Calculated properties

When Na_i at the 30° C-core Shockley partial in the basal plane of silicon carbide [#186] (4H polytype, Burgers vector 1/3⟨1-100⟩, line along ⟨11-20⟩, glide plane (0001), core structure: glide set, with its core atoms paired along the line, one defect per 12.3 Å of line) is calculated with dielectric-dependent r²SCAN hybrid on r²SCAN geometries (remark: the same calculation in r2SCAN missed its lab check in Si), the Eb to the dislocation (q = +1, Eb > 0 attractive) is 3.16 eV.
When 90° Shockley partial dislocation with an Li interstitial in germanium [#227] (Burgers vector 1/6⟨112⟩, line along ⟨110⟩, glide plane (111), core structure: glide set, with the double-period reconstruction, one defect per 16.1 Å of line) is calculated with dielectric-dependent r²SCAN hybrid on r²SCAN geometries (remark: the same calculation in r2SCAN missed its lab check in Si; an electronic state is unsure), the Eb to the dislocation (q = +1, Eb > 0 attractive) is 0.28 eV.